## Hf<sub>3</sub>NiSi<sub>3</sub>(001) slab [C2/m]
BEEF-vdW, on RPBE's structures results
adsorption energy of CO by BEEF-vdW: -1.44 eV

## Heusler ScNi<sub>2</sub>Sn(110) slab [Fm-3m]
BEEF-vdW, on RPBE's structures results
adsorption energy of CO by BEEF-vdW: -1.63 eV

## NbIr<sub>2</sub>(116) slab [I4<sub>1</sub>/amd]
BEEF-vdW, on RPBE's structures results
adsorption energy of CO by BEEF-vdW: -1.91 eV

## HfMoGe(210) slab [Pnma]
BEEF-vdW, on RPBE's structures results
adsorption energy of CO by BEEF-vdW: -1.99 eV

## Zr<sub>5</sub>In<sub>2</sub>C<sub>3</sub>(0001) slab [R-3m]
BEEF-vdW, on RPBE's structures results
adsorption energy of CO by BEEF-vdW: -2.74 eV

## W [Pm-3n], (100) surface
BEEF-vdW, on RPBE's structures results
adsorption energy of CO by BEEF-vdW: -2.01 eV

## Zr<sub>2</sub>AlN MAX phase(10-10) slab
BEEF-vdW, on RPBE's structures results
adsorption energy of CO by BEEF-vdW: -1.61 eV

## CaRh<sub>6</sub>Si<sub>3</sub>As(10-11) slab [P-6m2]
BEEF-vdW, on RPBE's structures results
adsorption energy of CO by BEEF-vdW: -2.01 eV

## Hf<sub>3</sub>FeSi<sub>3</sub>(20-1) slab [C2/m]
BEEF-vdW, on RPBE's structures results
adsorption energy of CO by BEEF-vdW: -1.97 eV

## MAX-phase Zr<sub>2</sub>InN(0001) slab, slab: large
BEEF-vdW, on RPBE's structures results
adsorption energy of CO by BEEF-vdW: -2.74 eV

## Ca<sub>2</sub>Rh<sub>3</sub>P<sub>3</sub>(001) slab [Immm]
BEEF-vdW, on RPBE's structures results
adsorption energy of CO by BEEF-vdW: -1.05 eV

## HfZr7 [P-6m2], (11-20) surface, slab: large
BEEF-vdW, on RPBE's structures results
adsorption energy of CO by BEEF-vdW: -3.14 eV

## Pt<sub>7</sub>Ge(111) slab [Fm-3m]
BEEF-vdW, on RPBE's structures results
adsorption energy of CO by BEEF-vdW: -1.44 eV

## Pt<sub>2</sub>Ge(101) slab [I4/mmm], slab: large
BEEF-vdW, on RPBE's structures results
adsorption energy of CO by BEEF-vdW: -1.13 eV

## Ta<sub>3</sub>GaC(010) slab [Cmcm], slab: large
BEEF-vdW, on RPBE's structures results
adsorption energy of CO by BEEF-vdW: -2.61 eV